Computed values

ZrNF [P2<sub>1</sub>/c, no. 14] | HSE06+D3 | atomic volume 12.3 Å3/atom